{"compound": "glassy MgAl2O4", "system": "one N2 molecule, at one cell's bottleneck, in a ring of 3 Al, 2 Mg and 5 O atoms, centred 1.63 Å from the nearest atom of the undisturbed glass, closest contact N to O 2.28 Å", "method": "rev-vdW-DF2 on r²SCAN+rVV10 geometries", "remark": "not checked against measurements; a learned potential made the glass; bonds of the glass change; a lower path may be missing; the gas is partly an ion, which semilocal DFT favours", "barrier to diffusion (highest point of the easiest path through the glass, relative to the lowest site) [eV]": 3.02}
{"compound": "dissociation of adsorbed SiBr2I into SiBr2* and I* on Si-terminated Mo5Si3(110)", "method": "RPBE//rev-vdW-DF2", "remark": "further bonds break past the saddle", "activation barrier from the adsorbed reactant [eV]": 0.13}